First-principles data

r²SCAN predicts that Mn2OsIr3Ga2 (P-4m2) has a magnetic moment of 0.00 μB per atom.
r²SCAN predicts that WMo2Co3P3 (Amm2) has a magnetic moment of 0.06 μB per atom.
r²SCAN predicts that Na2Ga3H11 (Pm) has a magnetic moment of 0.00 μB per atom.
r²SCAN gives Fe3N (P6322) a magnetic moment of 1.82 μB per atom. Experiment gives it a saturation moment per atom of 1.5 μB (ε).
r2SCAN+rVV10 predicts that TiPO3F3 (R3) has a magnetic moment of 0.00 μB per atom.
r²SCAN predicts that Tm5Al2Si (I4/mcm) (remark: 4f moments left out) has a magnetic moment of 0.00 μB per atom.
r2SCAN+rVV10 predicts that CsCeAuSe3 (Cmcm) has a magnetic moment of 0.00 μB per atom.
r2SCAN+U predicts that CsYFe2O8 (P-3m1) has a magnetic moment of 0.00 μB per atom.
r²SCAN gives La2Lu2Ni3O9 (C2/m) a magnetic moment of 0.00 μB per atom.
GGA-PBE gives Ti3Zn2 (I4/mmm) a magnetic moment of 0.00 μB per atom.
GGA-PBE predicts that spinel NiCr2O4 (Fd-3m) has a magnetic moment of 0.57 μB per atom. In the lab, it shows a saturation moment per atom of 0.043 μB (spinel).
r2SCAN+rVV10 predicts that CsBaCl3 (Cmcm) has a magnetic moment of 0.00 μB per atom.
r²SCAN predicts that NaInSi2O6 (C2/c) has a magnetic moment of 0.00 μB per atom.
r²SCAN predicts that CaIn2S4 (Imma) has a magnetic moment of 0.00 μB per atom.
r²SCAN gives Ag6Cr2O9 (P-3m1) a magnetic moment of 0.00 μB per atom.
r2SCAN+rVV10 gives Cs4Sn3I12 (R-3m) a magnetic moment of 0.00 μB per atom.
r2SCAN+rVV10 predicts that K2AgCuCl6 (P21/c) has a magnetic moment of 0.00 μB per atom.
r2SCAN+rVV10 gives K2CuGaCl6 (Fm-3m) a magnetic moment of 0.00 μB per atom.
r²SCAN gives Mn2Fe (P-3m1) a magnetic moment of 0.28 μB per atom.
GGA-PBE predicts that C11b MoSi2 has a magnetic moment of 0.00 μB per atom.
rev-vdW-DF2 gives PbICl (Pnma) a magnetic moment of 0.00 μB per atom.
r²SCAN gives Pt5TlAs (P4/mmm) a magnetic moment of 0.00 μB per atom.
r2SCAN+D4 predicts that C5H4O2S2 (P-1) has a magnetic moment of 0.00 μB per atom.
r2SCAN+U predicts that GaCrWO6 (P42nm) has a magnetic moment of 0.00 μB per atom.
GGA-PBE gives KBaInP2 (Cmc21) a magnetic moment of 0.00 μB per atom.
r2SCAN+U predicts that WCl3 (R-3c) has a magnetic moment of 0.00 μB per atom.
r²SCAN predicts that SnH4 (C2/c) has a magnetic moment of 0.00 μB per atom.
HSEsol gives K4YAc6Cl25 (Pm) a magnetic moment of 0.00 μB per atom.
r2SCAN+rVV10 predicts that PbThBr6 (R-3) has a magnetic moment of 0.00 μB per atom.
r2SCAN+rVV10 gives RbRuO3 (Pm-3m) a magnetic moment of 0.00 μB per atom.
r²SCAN gives K2NbH6 (P-62m) a magnetic moment of 0.00 μB per atom.
GGA-PBE predicts that Sc2ZnSi2 (P4/mbm) has a magnetic moment of 0.00 μB per atom.